{"compound": "HfZr2CN2", "space_group": "I4mm", "method": "SevenNet-0 (machine-learned potential)", "lowest zone-center optical phonon frequency (negative if imaginary) [cm^-1]": 103.6}
{"compound": "InAs", "space_group": "Pa-3", "system": "(001) surface, 3.7 Å film", "method": "DFT-PBEsol", "surface energy γ [J m⁻²]": 0.3, "experimental value": "InAs (F-43m): surface energy 0.43 J/m² (single crystal, (110) face, indentation)"}
{"compound": "PbSi4C5", "space_group": "I-4, no. 82", "system": "neutral Si self-interstitial (Si_{i}), supercell of 30 atoms", "method": "DFT-PBEsol", "maximum host-atom displacement [angstrom]": 0.984}
{"compound": "Ni5AgIn6", "space_group": "Pmmm, no. 47", "system": "Cd atom occupying an In lattice site (Cd_{In}) (next to 2 Ag and 4 Ni), Cd doping level: 8.33%", "method": "DFT-PBE", "lattice constant a [angstrom]": 4.423, "cell parameter along the b axis [angstrom]": 5.465, "unit-cell parameter c [angstrom]": 9.213, "mean dopant–neighbour distance over the 6 closest atoms [angstrom]": 2.733, "volume change per atom [%]": 0.057}